DFT results

Q: What does transition-state theory on ωB97M-V//r2SCAN+rVV10 give for isopropoxodimethylaluminium adsorbed on a full inhibitor layer of (dimethylamino)trimethylsilane (bound by SiMe3(NMe2) + H* → SiC3H9* + C2H7N; 2.8 per nm²) on non-crystalline SiO2 with 4.1 surface OH groups per square nanometer (1.45 nm² of surface per supercell) (remark: not checked against measurements; one patch of a glass that a learned potential made; the slab has a lower form; with estimated vibrations)?
A: The Arrhenius parameter Ea of molecular desorption at 250 °C is 0.63 eV, the log10[k_des,mol (s⁻¹)] at 150 °C is 10.0, the log10[k_des,mol (s⁻¹)] at 250 °C is 11.5 and the log10[k_des,mol (s⁻¹)] at 350 °C is 12.4.